Crystal	Symmetry	Case	Theory	Remark	Result
Na2TiO3	-	(001) film, about 8 Å thick, with Li for the outermost Na	DFT (PBEsol)	-	electron affinity 2.66 eV
triclinic C5TaTi5	P-1	Ta_{Ti}[0] (site 2 of 3), 33-atom simulation cell, with respect to the elemental phases	SCAN+rVV10	doubtful: it includes the strain energy of another functional's geometry	defect formation energy 0.47 eV
tetragonal SSe2Zn3 (100) surface	I-4m2	film 5.9 angstroms in thickness	HSE06 hybrid DFT	-	electron affinity 3.32 eV
Mg6SiO8	Fm-3m	Au substituting for Mg, 1 in 12	DFT (PBEsol)	doubtful	net spin moment of the cell 0.500 μB; largest spin moment on one atom 0.250 μB